Calculated properties

[r²SCAN+rVV10] amorphous Te-Se-Sb-S (24 at.% Se, 22 at.% Sb and 22 at.% S, balance Te) (remark: a learned potential made the glass; this method failed its lab check; its conductivities tend to be low): AF thermal conductivity at 100 K = 0.141 W/(m·K), AF thermal conductivity at 150 K = 0.147 W/(m·K), AF thermal conductivity at 200 K = 0.150 W/(m·K), AF thermal conductivity at 250 K = 0.152 W/(m·K), AF thermal conductivity at 400 K = 0.153 W/(m·K), AF thermal conductivity at 500 K = 0.153 W/(m·K)
[r²SCAN+rVV10] amorphous As10Se76S14 (remark: a learned potential made the glass; this method failed its lab check; its conductivities tend to be low): AF thermal conductivity at 600 K = 0.129 W/(m·K)
[r²SCAN+rVV10] amorphous Si55H45 at 1.650 g/cm³ (remark: a learned potential made the glass; this method failed its lab check; its conductivities tend to be low): AF thermal conductivity at 600 K = 0.424 W/(m·K)
[r²SCAN+rVV10] amorphous hafnium yttrium silicon oxide (Y/(Hf+Y+Si) = 0.27, Si/(Hf+Y+Si) = 0.1) (remark: a learned potential made the glass; this method failed its lab check; its conductivities tend to be low): AF thermal conductivity at 100 K = 0.404 W/(m·K), AF thermal conductivity at 150 K = 0.554 W/(m·K), AF thermal conductivity at 200 K = 0.666 W/(m·K), AF thermal conductivity at 250 K = 0.745 W/(m·K), AF thermal conductivity at 400 K = 0.871 W/(m·K), AF thermal conductivity at 500 K = 0.910 W/(m·K)